DFT results

Crystal & Case & Functional & Remark & Result \\
\hline
amorphous InGaO_x (In/Ga = 3/1) & metal with the most spin at an O vacancy holding one H (charge 0; with one electron trapped on metals) & LAK on r2SCAN geometries & not checked against measurements; a learned potential made the glass; the isotropic part lacks core polarization; such forms are almost never the stable ones; most sites may ionize in a larger cell & isotropic ¹¹⁵In hyperfine coupling, mean over 4 sites where that is In 4394 MHz; Fermi-contact term of the ¹¹⁵In hyperfine interaction (lowest value among 4 sites where that atom is In) 2520 MHz; highest ¹¹⁵In Fermi contact hyperfine coupling over 4 sites where the metal in question is In 7021 MHz; scatter (1σ) of the isotropic ¹¹⁵In hyperfine coupling over 4 sites where that is In 1892 MHz \\
reaction [Ru(C$_{10}$H$_{12}$N$_2$O$_8$)(H$_2$O)]⁻(aq) ⇌ [Ru(C$_{10}$H$_{12}$N$_2$O$_8$)(OH)]²⁻(aq) + H⁺(aq) & ligand, in any protonation state: ethylenediaminetetraacetate & PBE0-D3(BJ)/SMD//B3LYP-D4 with 12 explicit outer waters & the same calculation in ωB97M-V/SMD missed its lab check; the method's mean absolute error on like measurements is 2.2 log units; a structure keeps a stray imaginary mode & −log K$_a$ at 25 °C 7.4 \\
amorphous GaZnO_x (Ga/Zn = 1/1) & O atom (bonded to 2 Ga and 1 Zn; 2.88 Å from the defect) at interstitial H (charge -1; as H on metal; nearest metals Ga at 1.6 Å, Ga at 2.5 Å, Zn at 2.7 Å, Ga at 2.8 Å and Zn at 3.0 Å) & r²SCAN & not checked against measurements; a learned potential made the glass; usually not the lowest form at this charge; includes a lasting rearrangement of the glass; without the cell's charged background, about 0.2 eV higher per unit of positive charge; with the core hole its sign may differ & ΔE$_B$(O 1s, initial state) with respect to the pristine-film O average 0.18 eV; change in the atom's initial-state O 1s binding energy on introducing the defect 0.03 eV \\
amorphous mixed oxide of indium, gallium and zinc in the atomic proportions 3:2:1 & In atom (bonded to 6 O at 2.06 to 2.29 Å), pristine, quenched model 7 & r2SCAN with semicore states & such values missed their lab check, which had only other elements; a learned potential made the glass & C_Q (e²qQ/h) of ¹¹⁵In -194 MHz \\